Calculated properties

crystal & symmetry & case & theory & density of states within about 0.4 eV of the Fermi energy [states/eV per atom] \\
\hline
epsilon-Cu3Sn & Pmmn & Ag substituting for Cu (site 1 of 2), 16.7% Ag & PW91 & 0.253 \\